DFT results

DFT (r2SCAN) gives hexagonal CuGeSr (No. 187) a phonon-limited resistivity at 300 K of 22.7 μΩ cm.